We ran DFT (r2SCAN) on the (310) surface of W11Al4 [P42/mnm] and found that its surface energy is 3.01 J/m².
We ran r2SCAN+rVV10 on the (111) surface of YSc2O4 [Cmmm] and found that its surface energy is 0.41 J/m².
When the point defect V<sub>N</sub><sup>0</sup> in InTiHfN [P-3m1] (under nitrogen-rich conditions) is calculated with DFT (r2SCAN), the formation energy is 4.49 eV.
We ran DFT (r2SCAN) on the point defect V<sub>O</sub><sup>0</sup> in MoSnO<sub>4</sub> [Cmmm] and found that its change of the net moment by a vacancy is 0.00 μB.
We ran r2SCAN+rVV10 on TaSc<sub>4</sub>N<sub>5</sub> [P6<sub>3</sub>/mmc] and found that its formation energy is -2.13 eV per atom.
When the point defect Co<sub>Si</sub> in CdAg<sub>2</sub>SiSe<sub>2</sub>S<sub>2</sub> [C2] is calculated with r2SCAN, against HSE06's band edges, the defect's donor level, below the conduction-band bottom is 1.39 eV, the defect's acceptor level, above the valence-band top is 0.69 eV and the defect's deepest level, from the nearer band edge is 0.69 eV.
When Sc2In4O9 [P-3c1] is calculated with derived from HSE06, and from the study of doping limits (r2SCAN, against HSE06's band edges), the span between the two doping limits is 3.68 eV.
When Nb<sub>3</sub>ZrN<sub>4</sub> [P-6m2] is calculated with DFT (r2SCAN), the bulk modulus is 302 GPa.
When ordered Mg<sub>0.25</sub>Zn<sub>0.75</sub>O [Cm] is calculated with G₀W₀@r2SCAN (with r2SCAN's spin-orbit coupling added), the calculated least direct gap by G0W0 with spin-orbit coupling is 3.63 eV and the calculated excess of the least direct gap over the band gap by G0W0 with spin-orbit coupling is 0.00 eV.
We ran r2SCAN+rVV10 on CuY<sub>2</sub>Sb<sub>4</sub> [P4/nmm] and found that its formation energy is -0.76 eV per atom.
When AuSr<sub>2</sub>Sb [Fm-3m] is calculated with DFT (r2SCAN), the formation energy is -1.07 eV per atom.
When GaY<sub>3</sub>S<sub>2</sub> [Cmcm] is calculated with r2SCAN+rVV10, the density is 5.09 g/cm³, the energy above competing phases is 29 meV/atom, the cohesive energy is 5.50 eV/atom and the states at Fermi level is 0.45 per eV per atom.
When the point defect V<sub>Ge</sub><sup>0</sup> in hexagonal Ge<sub>2</sub>Sb<sub>2</sub>Te<sub>5</sub> [P-3m1] is calculated with r2SCAN+rVV10, the change of the net moment by a vacancy is 0.00 μB.
When the (110) surface of Ti4CO [Imma] is calculated with DFT (r2SCAN), the surface energy is 1.75 J/m².
We ran NEVPT2 on InGa2AlO6 [Pna21] and found that its energy of Cr³⁺'s ⁴T2 band is 1.927 eV and its energy of Cr³⁺'s ⁴T1(F) band is 2.97 eV.
When the (012) Sn<sub>7</sub>Be<sub>8</sub>TiAs<sub>12</sub>P<sub>4</sub> surface [P1] is calculated with DFT (r2SCAN), the surface energy is 0.87 J/m².
We ran r2SCAN+rVV10 on InPd<sub>2</sub>Sr<sub>2</sub> [C2/c] and found that its elongation of the equilibrium shape is 1.04, its flatness of the equilibrium shape is 1, its share of the equilibrium shape on its main form of face is 18 %, its mean surface energy of the equilibrium shape is 0.915 J/m², its formation energy of a 5 nm particle is -0.515 eV per atom and its sphericity of the equilibrium shape is 0.96.
We ran r2SCAN+U+rVV10 on V<sub>2</sub>In<sub>2</sub>O<sub>7</sub> [Fd-3m] and found that its calculated band gap is 0.62 eV.
When the (100) RbB<sub>6</sub> surface [Pm-3m] is calculated with DFT (r2SCAN), the surface energy is 1.03 J/m².
We ran RPBE on the (110) pyrochlore Sc<sub>2</sub>Mn<sub>2</sub>O<sub>7</sub> surface and found that its adsorption energy of OH by RPBE is -0.23 eV, its adsorption energy of OOH by RPBE is 2.84 eV and its adsorption energy of OH less that of OOH by RPBE is -3.072 eV.
When the (101) PdZr<sub>4</sub>Si surface [P4/mcc] is calculated with DFT (r2SCAN), the work function is 3.50 eV.
We ran DFT (r2SCAN) on ZnAg<sub>3</sub>Sc<sub>4</sub> [P4/mmm] and found that its formation energy is -0.30 eV per atom.
We ran DFT (r2SCAN) on Hf<sub>16</sub>Sc<sub>7</sub>CaN<sub>16</sub> [Fmmm] and found that its bulk modulus is 169 GPa.
We ran the study of adsorption in HSE06 (starting from r2SCAN's structures) on the (100) InLaBaO<sub>4</sub> surface [Pca2<sub>1</sub>] and found that its adsorption energy of F by HSE06 is 0.43 eV.
We ran DFT (r2SCAN) on the (010) surface of Hf4O [Cmce] and found that its work function is 3.73 eV.
We ran r2SCANh on Ga<sub>15</sub>Cu<sub>16</sub>SbTe<sub>16</sub>S<sub>16</sub> [P1] and found that its calculated band gap with spin-orbit coupling is 1.52 eV, its density is 5.39 g/cm³ and its energy above competing phases is 54 meV/atom.
We ran GW (G₀W₀@r2SCAN) on HfCa<sub>2</sub>O<sub>4</sub> [Pbam] (start: r²SCAN) and found that its calculated band gap is 6.27 eV.
We ran r2SCAN+rVV10 on AuErBaSe<sub>3</sub> [Cmcm] (remark: 4f moments left out) and found that its net magnetic moment is 0.00 μB per atom.
We ran DFT (r2SCAN) on Er<sub>2</sub>InTe [Cmcm] and found that its energy of the cheapest swap of two unlike atoms is 1.02 eV.
We ran DFT (r2SCAN) on AlGaMn [P4/nmm] and found that its volume is 14.9 Å³ per atom.
When the (01-11) surface of Mo2Al [P-3m1] is calculated with RPBE, the adsorption energy of whole N2 in RPBE is -0.65 eV.
When the (10-14) Sc<sub>2</sub>SbS surface [R-3m] is calculated with DFT (r2SCAN), the surface energy is 0.50 J/m².